Computed values

Task: estimate the PBEsol result for the point defect Co(Fe) (site 3 of 3) in InFe3O6 [R3, #146] (1 of 12 replaced).
Answer: net spin moment of the cell 15 μB and largest spin moment on one atom 3.728 μB

Task: estimate the HSE06 result for the point defect N(C) in a sheet of C (12.5% N-doped, at an in-plane biaxial strain of +1.5%) (remark: doubtful: the k-mesh, or the interpolation on it, may be too coarse).
Answer: net spin moment of the cell 0.333 μB and largest spin moment on one atom 0.058 μB